First-principles data

When a neutral Rh-on-Al antisite in NbRh2Al (P4/mmm) (32-atom cell, from the pure elements) is calculated with DFT (PBEsol), the ΔEf is 3.35 eV.

When a neutral In-on-Pb antisite (site 2 of 2) in LiInPb2O6 (R3) (30-atom cell, from the pure elements) is calculated with SevenNet-l3i5+D3(BJ) (machine-learned potential), the ΔEf is -0.60 eV.

We ran HSE06 hybrid DFT on a neutral In vacancy in AuAg6In2 (C2/m) (36-atom cell, from the pure elements) (remark: doubtful: it includes the strain energy of another functional's geometry) and found that its ΔEf is 1.16 eV.

When a neutral Sr vacancy defect (Vac(Sr)) in Sr₂CaZn₃Sn₄ (P4̄m2) (30-atom cell, from the pure elements) is calculated with DFT (PBEsol), the ΔEf is 3.03 eV.

When a neutral Ga-on-Al antisite (site 1 of 2) in Ga2Al2B3P7 (Cm) (42-atom cell, from the pure elements) is calculated with DFT-LDA (remark: doubtful: it includes the strain energy of another functional's geometry), the ΔEf is 0.33 eV.

When a neutral B interstitial in Mg5Pt6Ni (Immm) (36-atom cell, from the pure elements) is calculated with r²SCAN+rVV10, the ΔEf is -0.39 eV.

We ran DFT-LDA on a neutral Ag vacancy defect (Va(Ag)) in NaAgV₂O₄F₄ (P2/c) (48-atom cell, from the pure elements) (remark: doubtful: it includes the strain energy of another functional's geometry) and found that its ΔEf is 1.53 eV.

When the neutral H interstitial (Hᵢ) in V₃MnGa₂C₂ (P3m1) (32-atom cell, from the pure elements) is calculated with MACE-MPA-0 (machine-learned potential), the ΔEf is 0.13 eV.

When a neutral Sn vacancy defect (Vac(Sn)) in Y₃RuAl₃Sn₂ (P31m) (27-atom cell, from the pure elements) is calculated with HSE06 hybrid DFT (remark: doubtful: it includes the strain energy of another functional's geometry), the ΔEf is 2.60 eV.

When neutral antisite Ge on the Si sublattice (Ge(Si)) in ordered Ge₀.₇₅Si₀.₂₅ (P2₁/m) (32-atom cell, Ge-rich) is calculated with PET-OMAD-S (machine-learned potential), the ΔEf is 0.03 eV.

When neutral antisite C on the Ti sublattice (C(Ti)) in TiNbCAs (P3̄m1) (32-atom cell, from the pure elements) is calculated with optB88-vdW (remark: doubtful: it includes the strain energy of another functional's geometry), the ΔEf is 7.08 eV.

We ran rev-vdW-DF2 on a neutral Se vacancy defect (Vac(Se)) (6-fold site) in Ca₆YSe₈ (Fm3̄m) (30-atom cell, from the pure elements) (remark: doubtful: it includes the strain energy of another functional's geometry) and found that its ΔEf is 2.22 eV.